First-principles data

- ZrNbAs (I4/mmm), -0.8% biaxial strain parallel to (001): DFT (PBEsol) density of states within about 0.2 eV of the Fermi level 0.533 states/eV per atom, mean in-plane stress, positive in tension -2.322 GPa
- V2MoPd (P4/nmm), on the lattice of V2MoAu: DFT (PBEsol) density of states within about 0.2 eV of the Fermi level 0.783 states/eV per atom
- ZrV2C2 (R-3m): vdW-DF-cx density of states within about 0.2 eV of the Fermi level 0.443 states/eV per atom
- ScAg2Al3 (P6/mmm): LDA (VWN) density of states within about 0.2 eV of the Fermi level 0.296 states/eV per atom
- MgRuPdIn (F-43m), -2.4% biaxial strain parallel to (111): r2SCAN meta-GGA density of states within about 0.2 eV of the Fermi level 0.381 states/eV per atom, mean Fermi velocity 6.116 10⁵ m/s, energy relative to the unstrained cell 17.77 meV/atom, mean in-plane stress, positive in tension -7.689 GPa
- TiWSi2 (Pmn21): DFT-LDA (remark: doubtful: the average over energy may be far from the value at the Fermi level itself, and can even change the other way) density of states within about 0.2 eV of the Fermi level 0.477 states/eV per atom
- SnCuGe (F-43m): DFT (PBEsol) (remark: doubtful) density of states within about 0.2 eV of the Fermi level 0.491 states/eV per atom, mean Fermi velocity 9.931 10⁵ m/s
- TaMoRu3Ag3 (P-6m2), fixed TaMoRu3Pt3 cell: OFR2 density of states within about 0.2 eV of the Fermi level 0.796 states/eV per atom
- Sc2Zr2Ag (I4/mmm): HSE06 hybrid DFT density of states within about 0.2 eV of the Fermi level 1.119 states/eV per atom
- Ca2Mg3Pd2 (C2/m), -1% biaxial strain parallel to (001): DFT (PBEsol) density of states within about 0.2 eV of the Fermi level 0.493 states/eV per atom, energy relative to the unstrained cell 1.045 meV/atom, mean in-plane stress, positive in tension -0.755 GPa
- TaNb2 (Cmmm): HSE06 hybrid DFT density of states within about 0.2 eV of the Fermi level 1.115 states/eV per atom
- SrGaP (P4/nmm), on the lattice of SrSnP: vdW-DF-cx density of states within about 0.2 eV of the Fermi level 0.202 states/eV per atom